Calculated properties

Within PBEsol, HfSe₄Ta (P2/m) (remark: doubtful: it includes the strain energy of another functional's geometry) is found to have a ΔHf of -1.05 eV/atom.

the (110) CsKS surface (F-43m) (5.5 Å thick film) was studied in HSE06@PBE, where its computed smallest valence-to-conduction band gap at the same k-point equals 2.601 eV.

Within PBEsol, ordered In₀.₅Ga₀.₂₅Al₀.₂₅As (R3m) is found to have a computed E_LUMO − E_HOMO of 0.027 eV.

Within r2SCAN+rVV10, a sheet of MoPtS3Se (Pm) (3 layers) is found to have a largest atomic spin magnetic moment of 0.001 μB.

Within vdW-DF2, a two-dimensional crystal of BiSbTe₃ is found to have an electron affinity (EA) of 4.45 eV.

ordered GaSb₀.₇P₀.₁As₀.₂ (Pm) was studied in PBEsol, where its D_calc equals 5.429 g/cm^3, its avg. NN distance rNN equals 2.527 Å, its lattice parameter a equals 7.288 Å, its unit-cell parameter b equals 4.233 Å, its c equals 17.32 Å and its angle β between the conventional lattice vectors a and c equals 97.89 °.

Within MACE-MPA-0+D3(BJ) (machine-learned potential), the (11-20) CdN₂Si surface (R3m) (4.8 Å thick film) is found to have a specific surface energy of 1.08 J/m².

A two-dimensional crystal of S₂Si (P4₂/nmc) (1-layer slab) was studied in rSCAN, where its electron effective mass equals 0.28 m_e.

the (110) GeMoSi surface (I4mm) (4.6 Å thick film) was studied in PET-OMat-S (machine-learned potential), where its specific surface energy equals 1.66 J/m².

Within HSE06@PBE, the (010) O₅Ta₂ surface (Cmmm) (13.0 Å thick film) is found to have an IP of 6.82 eV.

CSi₅ (C2/m) was studied in PBE, where its lattice parameter a equals 6.205 Å, its unit-cell parameter b equals 10.94 Å and its c equals 6.149 Å.

Within PBEsol, the (11-20) N₂NbV surface (P-6m2) (4.3 Å thick film) is found to have a work function φ of 3.96 eV.